{"formula": "1T-HfS2", "sg": "P-3m1", "case": "(0001) plane strained biaxially by +1.6%", "xc": "LDA", "strain energy per atom [meV atom⁻¹]": 5.389, "mean in-plane stress (negative in compression) [GPa]": 2.680}
{"formula": "Ti2GaAl", "sg": "P4/mmm", "case": "+0.75% biaxial strain in the (001) plane", "xc": "LDA", "remark": "without LO-TO splitting", "ω_max(Γ) [cm-1]": 312}
{"formula": "CdSn3Se4", "sg": "P4mm", "xc": "PBE+D2", "theoretical band gap Eg [eV]": 0.00}
{"formula": "inverse spinel MgGa2O4", "sg": "Imma", "case": "+1.5% [001] uniaxial strain", "xc": "PBE", "remark": "doubtful: the differences between the cells may be largely numerical noise or rounding", "electron effective mass [m_e]": 0.25}
{"formula": "YAuAl", "sg": "F-43m", "xc": "PBEsol", "lowest zone-center optical phonon frequency (negative if imaginary) [cm-1]": 140.8}
{"formula": "Fe4Co3Pd", "sg": "Im-3m", "xc": "r²SCAN+rVV10", "average volume per atom [A^3/atom]": 12.0}
{"formula": "Cs2CdSe2O6", "sg": "R-3m", "xc": "LDA", "theoretical band gap Eg [eV]": 3.89}
{"formula": "Mn3Co4", "sg": "R-3m", "case": "(0001) plane strained biaxially by -2%", "xc": "MEAM (force field)", "strain energy per atom [meV atom⁻¹]": 9.201, "mean in-plane stress (negative in compression) [GPa]": -6.717}